According to r²SCAN ΔSCF on HSE06 geometries, a Si atom (bonded to 1 H at 1.47 Å and 3 Si at 2.32 to 2.33 Å; bonded to the added H; 2.1 Å into the Si from the interface) at a Si vacancy with added 3 H (charge -1; 3.3 Å into the Si from the interface) in a stack of SiO2/Si(001) stack (structure 3) (remark: atoms' shifts narrowly missed their lab check; one small model of the interface; the frozen core made Si's shifts 12% too large in test molecules) has a core-level Si 2p binding-energy shift (relative to the mean line inside the Si without the defect) of -0.53 eV.